Simulation summary

According to r2SCAN+rVV10, InGaTe (Cmcm) has an area-weighted mean surface energy from the Wulff construction of 0.444 J/m^2, a fraction of the Wulff shape covered by the predominant {hkl} family of 29 %, an equilibrium crystal shape (ECS) flatness of 1, an elongation of the equilibrium crystal shape of 1.03, a sphericity (Wulff construction) of 0.95 and an energy of formation for a particle 5 nanometres in size of -0.100 eV atom⁻¹.
At the r2SCAN+rVV10 level, Ga2MoO6 (P42/mnm) (remark: with most of the surface rearranged) shows an area-weighted mean surface energy from the Wulff construction of 1.00 J/m^2, a fraction of the Wulff shape covered by the predominant {hkl} family of 42 %, an equilibrium crystal shape (ECS) flatness of 1, an elongation of the equilibrium crystal shape of 1.55, a sphericity (Wulff construction) of 0.90 and an energy of formation for a particle 5 nanometres in size of -1.985 eV atom⁻¹.